Relaxed structures from a DFT study of a regular O atom (as a self-trapping site) near the interface of amorphous HfO2 on amorphous In3GaZn2O8

They can include metastable forms and reference structures, such as a clean host or a free molecule. Learned potentials proposed many of the starting structures, and made any amorphous part.

A periodic cell (Ga10Hf40In30O160Zn20, charge +2), relaxed in r2SCAN:
260
Lattice="11 0 0 0 11 0 0 0 26.6804" pbc="T T T"
O 4.333 5.75 0.342
In 1.716 9.258 0.266
O 5.061 0.02 0.521
Ga 0.836 4.086 0.746
O 3.465 8.269 0.738
In 9.633 1.837 0.948
O 10.507 5.397 0.916
Zn 5.047 1.886 1.078
O 0.395 7.793 1.135
O 6.996 5.308 1.429
Zn 6.899 7.396 1.432
O 7.414 9.656 1.483
O 8.848 7.341 1.6
In 9.613 9.386 1.793
O 0.571 2.619 1.914
O 0.699 10.22 1.914
In 1.875 0.964 1.984
O 1.935 5.052 1.996
In 4.86 9.513 1.959
In 3.651 6.517 2.125
Zn 7.215 0.442 2.229
In 8.873 5.264 2.34
O 3.559 2.175 2.421
Zn 5.896 4.131 2.437
Ga 0.724 6.457 2.408
O 9.232 0.407 2.461
O 6.406 2.287 2.506
O 9.139 3.206 2.779
O 5.382 7.618 2.776
O 3.131 10.425 2.944
Zn 3.013 3.812 3.296
O 2.103 7.334 3.316
O 4.592 5.028 3.487
O 5.791 10.727 3.53
O 10.506 5.904 3.675
In 1.546 9.252 3.7
Zn 4.256 0.884 3.809
O 10.269 9.093 3.905
Zn 7.722 2.461 3.951
In 10.984 3.419 3.986
O 0.698 1.302 4.246
O 7.887 5.624 4.257
In 9.957 0.148 4.477
In 5.777 6.579 4.667
In 9.239 7.378 4.665
O 1.86 3.915 4.821
O 8.019 0.723 4.912
O 7.287 8.094 4.901
In 6.658 9.959 5.28
O 3.532 1.352 5.493
O 7.041 3.118 5.691
O 9.788 3.676 5.669
O 3.849 6.909 5.695
O 1.879 9.324 5.766
Ga 8.088 4.67 5.879
In 1.569 1.182 6.185
In 2.629 5.256 6.213
O 6.324 5.534 6.399
O 4.792 9.703 6.372
O 10.69 0.055 6.488
Ga 3.378 8.475 6.524
O 9.895 7.917 6.571
Ga 4.287 0.413 6.888
In 7.669 1.452 6.907
Zn 5.507 3.594 6.891
Zn 0.308 9.175 6.919
O 7.56 10.37 7.141
O 5.61 1.541 7.448
O 3.833 4.23 7.529
O 8.798 5.308 7.515
O 1.021 5.529 7.464
In 10.595 3.976 7.662
O 2.784 0.296 7.931
O 0.888 2.249 7.909
Ga 9.161 7.046 7.967
O 9.095 2.31 8.101
Zn 6.381 6.085 8.194
O 2.868 8.087 8.273
In 10.392 0.609 8.517
O 6.343 4.086 8.839
O 7.56 7.6 8.838
O 0.474 9.744 8.827
Zn 1.496 6.715 8.937
In 7.112 9.744 9.014
Zn 2.205 1.895 9.309
O 10.429 6.999 9.322
Zn 5.463 1.277 9.437
In 2.577 9.763 9.505
In 4.334 4.45 9.575
O 7.329 1.138 9.729
O 5.159 10.258 9.712
In 8.034 3.33 9.755
O 10.081 4.189 9.811
O 9.069 9.98 9.776
O 4.035 2.409 9.891
O 5.347 6.473 9.869
O 2.678 5.683 10.213
Ga 10.524 8.778 10.249
O 10.541 1.16 10.502
O 2.365 0.42 10.745
O 1.325 8.076 10.711
Ga 9.829 5.84 10.781
In 7.083 7.019 11.029
In 3.811 7.185 11.125
In 8.664 0.547 11.218
O 1.706 2.975 11.175
O 8.038 5.177 11.187
O 9.139 7.592 11.367
In 10.66 2.996 11.599
O 3.563 9.141 11.607
O 6.838 9.384 11.604
Ga 5.067 10.225 11.648
O 8.535 2.603 11.782
Zn 0.838 0.349 11.897
In 3.544 1.989 11.931
O 4.106 4.148 12.03
In 2.053 4.82 12.09
O 10.764 9.682 12.14
O 10.897 5.2 12.187
O 5.406 0.971 12.268
O 5.509 6.823 12.546
O 7.679 10.159 12.569
In 1.421 8.348 12.781
Zn 8.063 4.123 12.925
O 2.693 6.606 13.131
O 10.824 1.468 13.157
Ga 5.039 5.14 13.243
In 9.27 8.607 13.189
O 2.596 0.984 13.533
O 5.148 9.913 13.714
O 6.382 4.032 13.775
O 1.281 3.896 13.942
O 10.843 7.413 13.878
Zn 5.908 8.117 14.025
O 7.754 7.691 14.131
Hf 6.213 0.544 14.244
O 9.212 4.524 14.414
Hf 0 5.497 14.412
Zn 3.324 10.383 14.384
Hf 1.223 2.015 14.709
O 2.259 8.748 14.673
Zn 9.872 0.693 14.784
O 8.067 0.381 15.041
O 4.346 5.312 14.972
O 5.056 1.941 15.111
Hf 3.149 6.995 15.371
O 0.551 10.917 15.371
Zn 8.282 6.671 15.623
O 10.464 2.399 15.68
O 4.906 7.999 15.674
Hf 5.779 3.902 15.77
O 1.513 5.875 15.841
O 5.927 10.834 16.209
O 2.46 2.372 16.257
O 7.462 2.711 16.251
O 9.998 5.914 16.252
O 3.135 10.703 16.318
Hf 9.225 3.812 16.445
O 6.932 5.413 16.39
Hf 1.374 9.703 16.719
Hf 4.317 1.203 16.932
O 7.618 7.928 17.05
Hf 7.753 0.864 17.218
Hf 5.799 8.944 17.23
O 2.502 7.838 17.268
O 4.683 3.404 17.366
O 10.795 8.276 17.359
O 9.451 10.677 17.548
O 0.111 4.097 17.594
Hf 0.637 6.4 17.669
Hf 1.985 3.318 17.938
O 9.182 2.062 18.195
O 8.584 4.623 18.199
O 5.985 1.294 18.33
Hf 9.031 8.803 18.319
Hf 7.056 6.023 18.37
O 5.297 7.409 18.436
O 4.492 9.944 18.518
O 7.227 10.03 18.509
O 1.267 10.67 18.47
O 3.349 1.895 18.702
O 2.167 5.186 18.716
O 0.863 2.123 19.115
Hf 10.443 0.564 19.203
Hf 10.012 3.673 19.439
O 5.954 4.847 19.384
Hf 3.6 8.171 19.416
Hf 5.24 3.018 19.478
O 10.659 5.874 19.489
O 8.337 7.193 19.483
O 1.48 7.729 19.732
O 9.995 9.519 19.952
Hf 5.905 10.732 20.05
Hf 2.475 0.687 20.118
O 6.814 2.455 20.536
O 4.506 1.048 20.736
O 9.793 1.94 20.673
O 8.683 4.513 20.719
Hf 1.506 5.785 20.65
O 3.608 6.586 20.658
O 2.696 9.724 20.739
O 5.06 9.057 20.904
O 0.599 0.192 20.992
O 0.456 3.992 21.025
O 4.255 3.698 21.147
Hf 9.278 6.35 21.152
Hf 0.682 9.084 21.194
O 7.33 10.664 21.391
O 2.269 1.928 21.73
O 0.087 6.989 21.867
Hf 7.485 3.499 22.026
Hf 0.274 2.139 22.088
O 8.019 7.617 22.096
Hf 4.382 5.502 22.229
O 6.394 5.209 22.399
O 2.24 5.641 22.538
Hf 3.891 9.143 22.61
Hf 4.137 2.16 22.665
Hf 8.191 9.53 22.681
O 1.945 8.572 22.817
O 10.207 9.405 22.785
O 4.188 0.04 23.121
O 8.845 5.358 23.078
O 6.181 2.366 23.267
O 8.912 2.602 23.269
O 4.782 7.375 23.275
O 4.024 4.062 23.633
O 0.589 0.676 23.719
O 0.437 3.255 23.808
Hf 7.25 6.589 23.815
Hf 1.347 6.874 23.84
O 7.256 8.647 24.275
O 8.609 10.917 24.264
Hf 9.73 4.204 24.543
O 3.207 1.84 24.563
Hf 7.52 1.701 24.686
Hf 10.504 10.249 24.693
O 6.129 0.189 24.929
O 10.923 5.912 24.903
O 3.73 9.204 24.864
O 5.747 5.803 25.01
O 2.795 6.309 25.059
O 0.579 8.503 25.243
Hf 4.121 0.125 25.27
Hf 1.172 1.898 25.265
O 8.041 3.514 25.477
O 8.399 6.268 25.498
Hf 3.857 4.322 25.607
Hf 4.478 7.388 25.607
Hf 7.278 9.89 26.085
O 10.841 0.566 26.198
O 10.599 3.128 26.195
O 9.283 9.147 26.221
O 2.168 3.51 26.288
Zn 6.764 4.689 26.304
O 5.294 3.158 26.357
Hf 10.025 7.113 26.358
O 2.379 0.317 26.514
O 6.03 8.299 26.573
O 7.921 0.97 26.654

A periodic cell (Ga10Hf40In30O160Zn20, charge +2), relaxed in HSE06:
260
Lattice="11 0 0 0 11 0 0 0 26.6804" pbc="T T T"
O 4.329 5.8 0.34
In 1.71 9.257 0.266
O 5.039 0.05 0.539
O 3.468 8.303 0.731
Ga 0.829 4.087 0.755
In 9.649 1.832 0.948
O 10.507 5.405 0.921
Zn 5.042 1.907 1.104
O 0.402 7.799 1.125
O 7.027 5.33 1.428
Zn 6.9 7.416 1.431
O 7.428 9.675 1.471
O 8.856 7.365 1.584
In 9.611 9.403 1.79
In 1.895 0.958 1.934
O 0.591 2.604 1.913
O 0.696 10.227 1.907
O 1.935 5.074 1.978
In 4.847 9.535 1.957
In 3.655 6.549 2.12
Zn 7.211 0.452 2.229
O 3.548 2.175 2.44
Zn 5.911 4.156 2.414
In 8.889 5.281 2.35
Ga 0.726 6.469 2.403
O 9.235 0.42 2.462
O 6.427 2.31 2.508
O 9.172 3.228 2.787
O 5.376 7.648 2.774
O 3.112 10.431 2.934
Zn 3.014 3.843 3.27
O 2.107 7.363 3.286
O 4.603 5.056 3.457
O 5.772 10.738 3.53
O 10.493 5.968 3.663
In 1.532 9.262 3.686
Zn 4.218 0.877 3.827
O 10.256 9.113 3.901
Zn 7.742 2.47 3.95
In 10.998 3.39 4.001
O 0.662 1.312 4.298
O 7.896 5.638 4.259
In 9.941 0.15 4.481
In 5.769 6.586 4.663
In 9.226 7.399 4.658
O 1.855 3.977 4.782
O 8.013 0.719 4.91
O 7.275 8.104 4.886
In 6.637 9.959 5.263
O 3.491 1.312 5.517
O 7.06 3.12 5.696
O 9.804 3.701 5.662
O 3.83 6.902 5.691
O 1.861 9.328 5.748
Ga 8.097 4.675 5.87
In 1.549 1.096 6.209
In 2.62 5.248 6.219
O 6.329 5.542 6.379
O 4.777 9.692 6.356
O 10.662 0.02 6.498
Ga 3.357 8.472 6.508
O 9.89 7.878 6.567
Ga 4.278 0.393 6.902
In 7.657 1.446 6.901
Zn 5.519 3.6 6.891
Zn 0.289 9.152 6.917
O 7.523 10.373 7.123
O 5.6 1.535 7.425
O 3.849 4.256 7.523
O 8.794 5.276 7.521
O 1.026 5.482 7.483
In 10.595 3.942 7.653
O 0.884 2.206 7.905
O 2.785 0.25 7.952
Ga 9.176 7.002 7.966
O 9.103 2.285 8.07
Zn 6.382 6.059 8.188
O 2.825 8.089 8.247
In 10.38 0.601 8.516
O 6.34 4.086 8.845
O 7.571 7.565 8.825
O 0.435 9.73 8.833
Zn 1.504 6.686 8.944
In 7.12 9.672 8.965
Zn 2.205 1.86 9.313
O 10.426 6.978 9.334
Zn 5.474 1.272 9.417
In 2.529 9.723 9.521
In 4.331 4.434 9.566
O 7.339 1.238 9.727
In 8.04 3.329 9.745
O 5.252 10.27 9.697
O 10.072 4.159 9.801
O 9.027 9.968 9.775
O 4.033 2.4 9.889
O 5.35 6.462 9.876
O 2.696 5.669 10.226
Ga 10.5 8.765 10.25
O 10.511 1.127 10.503
O 2.352 0.388 10.749
O 1.318 8.08 10.71
Ga 9.826 5.807 10.779
In 7.078 6.974 11.022
In 8.618 0.55 11.188
O 1.7 2.951 11.17
O 8.041 5.151 11.183
In 3.831 7.148 11.156
O 9.117 7.56 11.357
O 3.614 9.117 11.525
In 10.662 2.964 11.587
Ga 5.102 10.208 11.623
O 6.85 9.35 11.65
O 8.559 2.589 11.794
Zn 0.811 0.322 11.889
In 3.542 1.962 11.918
O 4.097 4.12 12.042
In 2.055 4.786 12.084
O 10.75 9.642 12.134
O 10.902 5.165 12.172
O 5.405 0.95 12.262
O 7.687 10.145 12.541
O 5.527 6.786 12.554
In 1.392 8.295 12.773
Zn 8.053 4.086 12.934
O 2.7 6.586 13.1
O 10.845 1.458 13.161
In 9.259 8.573 13.166
Ga 5.025 5.112 13.255
O 2.619 0.989 13.535
O 5.146 9.906 13.711
O 6.372 4.016 13.789
O 1.291 3.883 13.931
O 10.825 7.373 13.851
Zn 5.908 8.108 14.021
Hf 6.206 0.533 14.25
O 7.764 7.734 14.175
O 9.201 4.518 14.42
Hf 10.995 5.462 14.4
Zn 3.32 10.369 14.381
O 2.251 8.734 14.63
Hf 1.238 2 14.703
Zn 9.87 0.719 14.794
O 4.346 5.311 14.98
O 8.057 0.406 15.054
O 5.067 1.932 15.125
Hf 3.139 6.997 15.366
O 0.551 10.925 15.386
Zn 8.283 6.672 15.638
O 10.482 2.423 15.669
O 4.897 7.993 15.676
Hf 5.782 3.901 15.784
O 1.508 5.862 15.818
O 10.007 5.904 16.242
O 5.926 10.829 16.217
O 2.462 2.361 16.265
O 7.461 2.719 16.276
O 3.135 10.691 16.319
O 6.933 5.412 16.403
Hf 9.228 3.808 16.456
Hf 1.373 9.707 16.732
Hf 4.311 1.203 16.936
O 7.615 7.919 17.078
Hf 7.745 0.866 17.222
O 2.462 7.831 17.227
Hf 5.795 8.937 17.232
O 4.68 3.388 17.368
O 10.782 8.275 17.369
O 0.114 4.102 17.601
Hf 0.632 6.394 17.643
O 9.438 10.684 17.568
Hf 1.986 3.32 17.936
O 9.196 2.072 18.186
O 8.601 4.641 18.202
O 5.979 1.289 18.341
Hf 9.028 8.809 18.336
Hf 7.066 6.025 18.379
O 5.297 7.413 18.446
O 4.496 9.935 18.526
O 7.217 10.029 18.51
O 1.262 10.678 18.475
O 3.35 1.903 18.709
O 2.162 5.191 18.705
O 0.871 2.131 19.121
Hf 10.446 0.577 19.205
Hf 10.02 3.685 19.442
O 5.957 4.837 19.365
Hf 5.242 3.015 19.487
O 10.674 5.893 19.49
O 8.342 7.199 19.499
Hf 3.633 8.178 19.464
O 1.517 7.749 19.755
O 10.004 9.531 19.957
Hf 5.896 10.732 20.046
Hf 2.471 0.704 20.127
O 6.813 2.461 20.546
Hf 1.517 5.802 20.643
O 4.504 1.051 20.739
O 9.802 1.954 20.67
O 8.685 4.521 20.717
O 3.621 6.566 20.663
O 2.698 9.749 20.761
O 5.045 9.052 20.911
O 0.601 0.21 20.992
O 0.457 4.007 21.023
O 4.278 3.702 21.168
Hf 9.292 6.352 21.152
Hf 0.691 9.098 21.197
O 7.318 10.641 21.385
O 2.274 1.942 21.738
O 0.1 7.002 21.866
Hf 7.483 3.514 22.029
Hf 0.279 2.157 22.086
O 8.042 7.618 22.107
Hf 4.38 5.508 22.255
O 6.396 5.227 22.407
O 2.24 5.651 22.537
Hf 3.886 9.164 22.63
Hf 4.144 2.169 22.675
Hf 8.2 9.532 22.679
O 1.947 8.584 22.823
O 10.215 9.415 22.787
O 4.204 0.058 23.134
O 8.848 5.357 23.07
O 6.189 2.377 23.276
O 8.907 2.617 23.272
O 4.774 7.394 23.277
O 0.585 0.694 23.714
O 4.027 4.066 23.653
O 0.424 3.265 23.813
Hf 7.263 6.594 23.814
Hf 1.348 6.883 23.835
O 7.272 8.65 24.273
O 8.614 10.916 24.258
O 3.206 1.841 24.573
Hf 9.721 4.225 24.555
Hf 7.536 1.707 24.68
Hf 10.514 10.26 24.689
O 10.931 5.926 24.906
O 3.737 9.224 24.858
O 6.138 0.204 24.951
O 5.752 5.83 25.012
O 2.806 6.326 25.051
O 0.589 8.52 25.243
Hf 4.128 0.138 25.281
Hf 1.168 1.919 25.255
O 8.031 3.52 25.469
O 8.421 6.254 25.483
Hf 3.841 4.363 25.621
Hf 4.486 7.414 25.605
Hf 7.301 9.9 26.078
O 10.849 0.583 26.187
O 10.591 3.137 26.205
O 9.301 9.158 26.217
O 2.156 3.527 26.283
Zn 6.764 4.703 26.305
O 5.263 3.222 26.421
Hf 10.029 7.122 26.366
O 2.374 0.31 26.513
O 7.948 0.98 26.642
O 6.036 8.327 26.567

A periodic cell (Ga10Hf40In30O160Zn20, charge +1, net moment 1 μB), relaxed in HSE06:
260
Lattice="11 0 0 0 11 0 0 0 26.6804" pbc="T T T"
O 4.327 5.789 0.33
In 1.712 9.253 0.265
O 5.044 0.035 0.524
Ga 0.826 4.084 0.748
O 3.471 8.295 0.718
In 9.64 1.831 0.946
O 10.498 5.394 0.902
Zn 5.052 1.894 1.101
O 0.408 7.783 1.11
O 7.024 5.321 1.421
Zn 6.899 7.407 1.425
O 7.427 9.674 1.464
O 8.855 7.359 1.561
In 9.611 9.396 1.788
In 1.887 0.952 1.949
O 0.589 2.598 1.898
O 0.697 10.214 1.896
O 1.934 5.071 1.966
In 4.844 9.53 1.955
In 3.658 6.539 2.114
Zn 7.218 0.431 2.273
In 8.89 5.277 2.343
O 3.551 2.165 2.43
Zn 5.923 4.146 2.429
Ga 0.731 6.467 2.4
O 9.238 0.411 2.456
O 6.433 2.299 2.5
O 9.17 3.219 2.765
O 5.377 7.641 2.759
O 3.112 10.422 2.928
Zn 3.017 3.833 3.266
O 2.111 7.364 3.275
O 4.601 5.05 3.447
O 5.768 10.723 3.531
O 10.492 5.963 3.651
In 1.532 9.259 3.695
Zn 4.218 0.87 3.827
Zn 7.752 2.471 3.95
O 10.257 9.101 3.889
In 10.998 3.375 3.994
O 7.892 5.628 4.245
O 0.674 1.294 4.277
In 9.943 0.138 4.484
In 5.765 6.585 4.661
In 9.229 7.392 4.663
O 1.853 3.972 4.77
O 8.011 0.712 4.9
O 7.275 8.099 4.872
In 6.638 9.951 5.276
O 3.494 1.309 5.514
O 9.797 3.685 5.648
O 7.053 3.115 5.686
O 3.83 6.901 5.685
O 1.866 9.324 5.753
Ga 8.092 4.669 5.862
In 1.549 1.096 6.209
In 2.614 5.245 6.213
O 6.329 5.535 6.37
O 4.779 9.687 6.366
O 10.665 0.022 6.495
Ga 3.36 8.466 6.519
O 9.9 7.878 6.564
Ga 4.278 0.391 6.903
In 7.656 1.447 6.899
Zn 5.515 3.597 6.89
Zn 0.295 9.155 6.926
O 7.53 10.373 7.13
O 5.599 1.536 7.427
O 3.838 4.247 7.515
O 8.803 5.272 7.504
O 1.02 5.483 7.476
In 10.592 3.939 7.648
O 0.882 2.208 7.905
O 2.784 0.254 7.954
Ga 9.185 6.996 7.96
O 9.099 2.29 8.071
Zn 6.38 6.061 8.18
O 2.824 8.089 8.258
In 10.37 0.604 8.519
O 6.337 4.093 8.836
O 7.577 7.554 8.812
O 0.429 9.737 8.84
Zn 1.498 6.685 8.942
In 7.11 9.657 8.967
Zn 2.205 1.868 9.312
O 10.43 6.98 9.335
Zn 5.466 1.276 9.418
In 2.524 9.732 9.528
In 4.323 4.446 9.556
O 7.328 1.262 9.739
In 8.034 3.34 9.747
O 5.239 10.273 9.71
O 10.069 4.169 9.805
O 9.016 9.973 9.791
O 4.029 2.412 9.893
O 5.336 6.461 9.866
O 2.685 5.68 10.238
Ga 10.494 8.769 10.259
O 10.502 1.135 10.508
O 1.314 8.095 10.723
O 2.348 0.402 10.754
Ga 9.825 5.818 10.785
In 7.071 6.99 11.009
In 3.829 7.171 11.143
In 8.602 0.56 11.193
O 1.695 2.962 11.183
O 8.039 5.167 11.19
O 9.127 7.575 11.361
In 10.655 2.974 11.582
O 3.598 9.133 11.569
Ga 5.098 10.216 11.631
O 6.851 9.382 11.705
O 8.558 2.601 11.808
Zn 0.801 0.331 11.884
In 3.538 1.97 11.922
O 4.083 4.119 12.066
In 2.051 4.801 12.092
O 10.898 5.178 12.186
O 10.75 9.659 12.157
O 5.397 0.957 12.28
O 5.512 6.789 12.557
O 7.678 10.204 12.605
In 1.394 8.315 12.788
Zn 8.055 4.107 12.934
O 2.686 6.599 13.139
O 10.852 1.474 13.169
In 9.25 8.592 13.171
Ga 5.021 5.119 13.259
O 2.622 1.003 13.55
O 5.139 9.912 13.739
O 6.377 4.031 13.796
O 10.82 7.392 13.87
O 1.293 3.903 13.951
Zn 5.904 8.112 14.01
Hf 6.219 0.525 14.246
O 7.761 7.75 14.188
O 9.197 4.545 14.432
Hf 10.997 5.483 14.407
Zn 3.315 10.379 14.383
Hf 1.239 2.018 14.702
O 2.239 8.747 14.669
Zn 9.872 0.731 14.783
O 4.346 5.309 14.993
O 8.066 0.413 15.084
O 5.084 1.935 15.13
Hf 3.143 6.995 15.367
O 0.55 10.94 15.4
Zn 8.288 6.67 15.632
O 10.479 2.434 15.672
O 4.901 7.989 15.678
Hf 5.787 3.903 15.783
O 1.51 5.874 15.837
O 5.933 10.83 16.225
O 2.467 2.37 16.268
O 7.468 2.728 16.288
O 10.012 5.912 16.258
O 3.139 10.702 16.327
O 6.939 5.414 16.407
Hf 9.232 3.819 16.456
Hf 1.38 9.71 16.721
Hf 4.32 1.209 16.932
O 7.618 7.917 17.081
Hf 7.75 0.868 17.221
Hf 5.8 8.936 17.227
O 2.483 7.834 17.256
O 4.686 3.391 17.372
O 10.79 8.28 17.372
O 0.118 4.102 17.608
O 9.442 10.681 17.574
Hf 0.638 6.402 17.656
Hf 1.989 3.32 17.938
O 9.203 2.069 18.194
O 8.602 4.637 18.209
O 5.981 1.288 18.343
Hf 9.03 8.808 18.334
Hf 7.068 6.025 18.378
O 5.301 7.41 18.444
O 4.499 9.929 18.525
O 7.221 10.026 18.512
O 1.267 10.675 18.477
O 3.354 1.904 18.709
O 2.167 5.189 18.713
O 0.875 2.126 19.122
Hf 10.451 0.572 19.204
Hf 10.022 3.678 19.442
O 5.958 4.84 19.368
Hf 3.62 8.171 19.438
Hf 5.246 3.015 19.484
O 10.674 5.886 19.496
O 8.347 7.196 19.499
O 1.504 7.739 19.75
O 10.003 9.527 19.96
Hf 5.897 10.725 20.042
Hf 2.475 0.696 20.12
O 6.818 2.466 20.545
Hf 1.516 5.795 20.645
O 4.508 1.048 20.735
O 9.807 1.946 20.673
O 8.689 4.515 20.718
O 3.616 6.572 20.66
O 2.7 9.737 20.748
O 5.051 9.05 20.906
O 0.607 0.202 20.992
O 0.461 4.001 21.023
O 4.274 3.701 21.161
Hf 9.294 6.347 21.152
Hf 0.692 9.093 21.194
O 7.321 10.642 21.382
O 2.277 1.936 21.732
O 0.1 6.995 21.869
Hf 7.485 3.515 22.03
Hf 0.284 2.15 22.085
O 8.043 7.614 22.102
Hf 4.38 5.506 22.247
O 6.395 5.226 22.401
O 2.243 5.647 22.536
Hf 3.89 9.157 22.618
Hf 4.145 2.164 22.669
Hf 8.203 9.529 22.672
O 1.951 8.579 22.815
O 10.218 9.409 22.783
O 4.199 0.052 23.125
O 8.844 5.351 23.066
O 6.187 2.374 23.268
O 8.908 2.614 23.268
O 4.779 7.387 23.27
O 4.028 4.063 23.644
O 0.587 0.689 23.712
O 0.426 3.26 23.808
Hf 7.26 6.593 23.811
Hf 1.348 6.883 23.833
O 8.617 10.915 24.244
O 7.273 8.65 24.263
O 3.207 1.838 24.565
Hf 9.722 4.22 24.552
Hf 7.537 1.701 24.673
Hf 10.513 10.255 24.688
O 3.742 9.217 24.847
O 6.137 0.199 24.936
O 10.93 5.922 24.896
O 5.752 5.822 25.006
O 2.807 6.322 25.043
O 0.592 8.517 25.235
Hf 4.126 0.132 25.273
Hf 1.168 1.91 25.256
O 8.027 3.519 25.459
O 8.42 6.251 25.472
Hf 3.842 4.353 25.613
Hf 4.487 7.408 25.602
Hf 7.297 9.901 26.076
O 10.847 0.575 26.183
O 10.587 3.127 26.194
O 9.299 9.155 26.206
O 2.152 3.526 26.271
Zn 6.757 4.691 26.302
O 5.26 3.204 26.405
Hf 10.027 7.118 26.36
O 2.375 0.307 26.504
O 7.951 0.975 26.622
O 6.043 8.316 26.553
